Q: What does optB88-vdW give for LiScRhSb in F-43m?
A: The shear modulus (Hill average) is 50.37 GPa, the Young's modulus (Hill average) is 130.4 GPa, the elastic constant C11 is 146.2 GPa, the elastic constant C12 is 85.61 GPa and the elastic constant C44 is 70.81 GPa.

Task: estimate the LDA result for SrGeTe2 in No. 166.
Answer: hole mass (harmonic mean over directions) 0.472 m_e

Task: estimate the LAK result for La7In in No. 225 (remark: doubtful: it includes the strain energy of another functional's geometry).
Answer: energy of formation -0.09 eV per atom

Q: What does r²SCAN give for YScAl2N4 in P4mm?
A: The lowest optical phonon at the zone centre (negative if imaginary) is -236.5 cm⁻¹.

Q: What does r²SCAN give for Ag5AuCu2 in I4/mmm?
A: The resistivity at 300 K is 3.2 μΩ cm.

Task: estimate the GGA-PBEsol result for CdGePAs in No. 24.
Answer: bulk modulus 67 GPa

Task: estimate the GGA-PBEsol result for K4TlF5 in I4.
Answer: lowest optical phonon at the zone centre (negative if imaginary) 31.03 cm⁻¹, mean electronic relative permittivity 2.448, long-wavelength refractive index (mean over directions) 1.565 and birefringence (extraordinary less ordinary index) 0.038

Task: estimate the GGA-PBEsol result for InAl3P2Sb2 in No. 8.
Answer: energy of formation -0.22 eV per atom

Task: estimate the HSE result for Ta3W2Rh in No. 123.
Answer: density of states within about 0.4 eV of the Fermi level 0.486 states/eV per atom

Task: estimate the MACE-MPA-0 (machine-learned potential) result for Ca3MoO6 in No. 12.
Answer: shear modulus (Hill average) 45.34 GPa, Young's modulus (Hill average) 119.2 GPa, Poisson's ratio (Hill average) 0.314, longitudinal speed of sound in a polycrystal 6.598 km/s, transverse speed of sound in a polycrystal 3.436 km/s and elastic Debye temperature 480.7 K

Task: estimate the MACE-MPA-0 (machine-learned potential) result for SnHfSi2O7 in C2.
Answer: elastic Debye temperature 475.7 K

Task: estimate the MACE-MPA-0 (machine-learned potential) result for Ti3Nb3Ir2 in R32.
Answer: lowest optical phonon at the zone centre (negative if imaginary) 71.73 cm⁻¹